{"compound": "SiCl4 on alpha-cristobalite SiO2(101) bearing 4.9 surface OCH3 groups per nm²", "system": "coverage 0.61 per nm², intact", "method": "r2SCAN+rVV10", "remark": "distant slab atoms move, so it may depend on the cell's size; at best metastable, as a reacted form is lower in r2SCAN+rVV10", "Q_Bader(adsorbate), net [e]": 0.01, "vacuum-level change caused by the adsorbate [eV]": 0.29}
{"compound": "SiClF2(ads) on Si-terminated MoSi2(112), tetragonal phase", "method": "rev-vdW-DF2", "remark": "some starts fell apart, so it may be short-lived", "adsorbate net charge from Bader charge analysis [e]": -0.30, "adsorbate-induced work function change, one adsorbate per 1.24 nm² [eV]": 0.53, "highest harmonic wavenumber of the adsorbate [1/cm]": 884}
{"compound": "CH3CHI adsorbed on Cu(111)", "method": "rev-vdW-DF2", "adsorbate net charge from Bader charge analysis [e]": -0.20, "adsorbate-induced work function change, one adsorbate per 0.9 nm² [eV]": -0.68, "highest harmonic wavenumber of the adsorbate [1/cm]": 2987}
{"compound": "chlorine adatom on a clean rhenium (0001) surface", "system": "coverage 0.95 per nm²", "method": "r2SCAN+rVV10", "Q_Bader(adsorbate), net [e]": -0.55, "adsorbate-induced work-function shift, Δφ [eV]": -0.12, "absolute value of the Hirshfeld magnetic moment on the adsorbate [Bohr magnetons]": 0.00}
{"compound": "InMe3 adsorbed on amorphous Si2N2O with 1.7 NH2, 3.4 OH and 3.4 NH per nm²", "system": "coverage 0.85 per nm², intact", "method": "r2SCAN+rVV10", "remark": "one small patch, and a learned potential made the glass; the surface is metastable, as it has a lower form", "Q_Bader(adsorbate), net [e]": 0.00, "vacuum-level change caused by the adsorbate [eV]": 0.27}
{"compound": "GaMe3 adsorbed on amorphous HfO2 with 6.7 OH per nm²", "system": "coverage 0.84 per nm², intact", "method": "r2SCAN+rVV10", "remark": "one small patch, and a learned potential made the glass", "Q_Bader(adsorbate), net [e]": -0.07, "vacuum-level change caused by the adsorbate [eV]": 0.59}
{"compound": "TaH3Cp adsorbed on Si-terminated TaSi2(10-12)", "method": "rev-vdW-DF2", "remark": "the surface itself rearranges", "adsorbate net charge from Bader charge analysis [e]": -0.32, "adsorbate-induced work function change, one adsorbate per 1.53 nm² [eV]": -0.73, "highest harmonic wavenumber of the adsorbate [1/cm]": 3161}
{"compound": "CH2CHCH adsorbed on the Si-terminated CoSi2(111) surface precovered with 16.1 Si atoms/nm²", "system": "1.12 nm² cell", "method": "rev-vdW-DF2", "adsorbate net charge from Bader charge analysis [e]": -1.24, "ΔWF on adsorption [eV]": -0.59, "highest harmonic wavenumber of the adsorbate [1/cm]": 3018}
{"compound": "Ni(acac) adsorbed on Ni/Si-terminated NiSi(111)", "system": "acac: acetylacetonate", "method": "rev-vdW-DF2", "adsorbate net charge from Bader charge analysis [e]": -2.05, "adsorbate-induced work function change, one adsorbate per 1.16 nm² [eV]": -0.48, "highest harmonic wavenumber of the adsorbate [1/cm]": 3063}
{"compound": "HfCl4 on a GaN(10-10) slab terminated by one NH2 per top Ga atom and one H per top N atom", "system": "coverage 1.01 per nm², intact", "method": "r2SCAN+rVV10", "Q_Bader(adsorbate), net [e]": -0.16, "vacuum-level change caused by the adsorbate [eV]": 2.05}
{"compound": "Mo(C6H6)2 adsorbed on W(110), with half a layer of O in threefold hollows (2×1)", "system": "coverage 0.88 per nm², intact", "method": "r2SCAN+rVV10", "Q_Bader(adsorbate), net [e]": 0.46, "adsorbate-induced work-function shift, Δφ [eV]": -2.13, "absolute value of the Hirshfeld magnetic moment on the adsorbate [Bohr magnetons]": 0.51}
{"compound": "TiCl4 adsorbed on a free monolayer of WSe2", "system": "coverage 0.66 per nm², intact", "method": "r2SCAN+rVV10", "Q_Bader(adsorbate), net [e]": -0.03, "vacuum-level change caused by the adsorbate [eV]": 0.01}